Computed values

compound  method  remark  log10 of the upper-bound rate coefficient in s⁻¹ (300 °C, 100 Pa N2 buffer gas)
gas-phase reaction MoCp(CO)2(NO) → Mo(CO)2(NO) + Cp  a collision-limit estimate on CCSD(T)//PBE0-D3(BJ) with Lindemann falloff  not checked against measurements; a large T1 diagnostic; the program warned about an electronic state  -26.2
gas-phase reaction IrCl3 → IrCl2 + Cl  a collision-limit estimate on CCSD(T)//PBE0-D3(BJ) with Lindemann falloff  not checked against measurements; the program warned about an electronic state; spin-orbit coupling is treated only roughly  -8.3
gas-phase reaction CH3CH2NH2 → C2H5 + NH2  a collision-limit estimate on ωB97M-V//PBE0-D3(BJ) with Lindemann falloff  not checked against measurements  -13.4